wurtzite AlN with Zn on 16.7% of the cation sites and Hf on 16.7% of the cation sites, (0001) film at +3% biaxial strain, one quasi-random Al32Zn8Hf8N48 cell
functional: DFT-LDA
remark: the same calculation in r2SCAN+rVV10 missed its lab check
electromechanical coupling kt²: 29.4 %

wurtzite AlN with Li on 4.17% of the cation sites and P on 4.17% of the cation sites, stress-free, one quasi-random Al44Li2P2N48 cell
functional: r2SCAN meta-GGA
remark: the same calculation in r2SCAN+rVV10 missed its lab check
electromechanical coupling kt²: 6.5 %

wurtzite Al0.67Sc0.33N with Y on 16.7% of the cation sites, (0001) film at +2% biaxial strain, one quasi-random Al24Sc16Y8N48 cell
functional: r²SCAN+rVV10
remark: this method missed its lab check
electromechanical coupling kt²: 34.3 %

Zn-doped wurtzite GaN with 6.25% cation substitution and compensating N vacancies on 2.08% of N sites, stress-free, one quasi-random Ga45Zn3N47 cell
functional: r²SCAN+rVV10
remark: not checked against measurements
electromechanical coupling kt²: 1.9 %

hexagonal wurtzite Al0.67Sc0.33N with a cation-site Ti fraction of 8.33% and an anion-site C fraction of 8.33%, stress-free, one quasi-random Al28Sc16Ti4C4N44 cell
functional: DFT-LDA
remark: the same calculation in r2SCAN+rVV10 missed its lab check
electromechanical coupling kt²: 32.3 %

wurtzite Al0.75Sc0.25N with Ca on 2.08% of the cation sites and O on 2.08% of the anion sites, stress-free, one quasi-random Al35Sc12CaN47O cell
functional: DFT-LDA
remark: the same calculation in r2SCAN+rVV10 missed its lab check
electromechanical coupling kt²: 20.2 %

Al0.75Sc0.25N (wurtzite, compensated vacancies, cation sites 4.17% vacant, N sites 4.17% vacant), stress-free, one quasi-random Al34Sc12N46 cell
functional: HSE06 hybrid DFT
remark: the same calculation in r2SCAN+rVV10 missed its lab check
electromechanical coupling kt²: 27.0 %

magnesium- and titanium-codoped wurtzite Al0.67Sc0.33N, with 4.17% and 4.17% of cation sites occupied, respectively, stress-free, one quasi-random Al28Sc16Ti2Mg2N48 cell
functional: r2SCAN meta-GGA
remark: the same calculation in r2SCAN+rVV10 missed its lab check
electromechanical coupling kt²: 22.1 %